Calculated properties

crystal & case & theory & remark & result \\
\hline
amorphous In-Ga oxide (In:Ga = 3:1) & In atom (bonded to 6 O; 3.90 Å from the defect) at an O vacancy holding one H (charge +1; as H on metal; the missing O was bonded to 3 In and 1 Ga; nearest metals In at 2.1 Å, Ga at 2.2 Å, In at 2.2 Å, In at 2.5 Å and In at 3.4 Å) & r2SCAN & such values missed their lab check, which had only other elements; a learned potential made the glass; the sign means little, as η is near 1 & quadrupole coupling C_Q of ¹¹⁵In -188 MHz; field-gradient asymmetry η 0.99 \\
a-In2O3 & In atom (bonded to 6 O at 2.12 to 2.31 Å), quenched structure 7, no defects & LAK on r²SCAN geometries & such values missed their lab check, which had only other elements; a learned potential made the glass & quadrupole coupling C_Q of ¹¹⁵In 123 MHz \\
indium gallium oxide (amorphous, 2 In per 1 Ga) & In atom (bonded to 4 O at 1.98 to 2.05 Å), quenched structure 6, no defects & LAK on r²SCAN geometries & such values missed their lab check, which had only other elements; a learned potential made the glass; the sign means little, as η is near 1 & quadrupole coupling C_Q of ¹¹⁵In 202 MHz \\
amorphous indium gallium zinc oxide with an atomic ratio of In:Ga:Zn = 3:1:1 & In atom (bonded to 5 O at 2.07 to 2.32 Å), quenched structure 8, no defects & r²SCAN with semicore states & such values missed their lab check, which had only other elements; a learned potential made the glass & quadrupole coupling C_Q of ¹¹⁵In 236 MHz \\
amorphous indium gallium zinc oxide with an atomic ratio of In:Ga:Zn = 2:1:3 & In atom (bonded to 6 O at 2.05 to 2.38 Å), quenched structure 7, no defects & r²SCAN with semicore states & such values missed their lab check, which had only other elements; a learned potential made the glass; the sign means little, as η is near 1 & quadrupole coupling C_Q of ¹¹⁵In -156 MHz \\
indium zinc oxide (amorphous, 1 In per 2 Zn) & In atom (bonded to 6 O; 2.58 Å from the defect) at interstitial H (charge +1; as a hydroxyl; nearest metals Zn at 2.2 Å, Zn at 2.5 Å, In at 2.6 Å, In at 2.6 Å and In at 2.8 Å) & LAK on r²SCAN geometries & such values missed their lab check, which had only other elements; a learned potential made the glass & quadrupole coupling C_Q of ¹¹⁵In -64 MHz \\
indium zinc oxide (amorphous, 2 In per 1 Zn) & In atom (bonded to 6 O at 2.12 to 2.26 Å), quenched structure 3, no defects & LAK on r²SCAN geometries & such values missed their lab check, which had only other elements; a learned potential made the glass & quadrupole coupling C_Q of ¹¹⁵In -54 MHz \\
amorphous In-Ga-Zn oxide (In:Ga:Zn = 4:1:1) & In atom (bonded to 5 O at 2.04 to 2.19 Å), defect-free, quenched sample 7 & r²SCAN with semicore states & such values missed their lab check, which had only other elements; a learned potential made the glass & quadrupole coupling C_Q of ¹¹⁵In 176 MHz \\
indium zinc oxide (amorphous, 5 In per 1 Zn) & In atom (bonded to 5 O; 3.70 Å from the defect) at an O vacancy (charge +2; the missing O was bonded to 3 In; nearest metals In at 1.9 Å, In at 2.0 Å, In at 2.2 Å, In at 3.7 Å and In at 3.9 Å) & HSE06 on r²SCAN geometries & such values missed their lab check, which had only other elements; a learned potential made the glass & quadrupole coupling C_Q of ¹¹⁵In -174 MHz \\
amorphous indium gallium zinc oxide with an atomic ratio of In:Ga:Zn = 2:3:1 & In atom (bonded to 5 O; 3.02 Å from the defect) at an O vacancy holding two H (charge +2; as one H on metal and a hydroxyl; the missing O was bonded to 2 In and 2 Ga; nearest metals Ga at 1.9 Å, Ga at 2.4 Å, In at 2.5 Å, In at 3.0 Å and In at 3.4 Å) & r2SCAN & such values missed their lab check, which had only other elements; a learned potential made the glass & quadrupole coupling C_Q of ¹¹⁵In 309 MHz; field-gradient asymmetry η 0.06 \\
amorphous In-Ga-Zn oxide (In:Ga:Zn = 3:2:1) & In atom (with a share of the trapped electrons; neighbours O at 2.09, 2.13 and 2.20 Å; nearest metal In at 2.93 Å; 4.35 Å from the defect) at an O vacancy holding one H (charge -1; as H on metal; the missing O was bonded to 2 In and 1 Ga; nearest metals Ga at 1.9 Å, In at 2.3 Å, In at 2.3 Å, In at 3.3 Å and In at 3.5 Å) & r2SCAN & such values missed their lab check, which had only other elements; a learned potential made the glass; it may ionize in a larger cell; metals trap two of the electrons, and in HSE06 such forms are almost never as stable as charge +1 & quadrupole coupling C_Q of ¹¹⁵In -347 MHz; field-gradient asymmetry η 0.49 \\
amorphous In-Zn oxide (In:Zn = 1:1) & In atom (bonded to 5 O; 3.75 Å from the defect) at an O vacancy holding one H (charge +1; as H on metal; the missing O was bonded to 1 In and 3 Zn; nearest metals In at 1.8 Å, Zn at 2.1 Å, Zn at 2.3 Å, Zn at 3.1 Å and Zn at 3.3 Å) & r2SCAN & such values missed their lab check, which had only other elements; a learned potential made the glass; includes a lasting rearrangement of the glass & quadrupole coupling C_Q of ¹¹⁵In -86 MHz; field-gradient asymmetry η 0.32 \\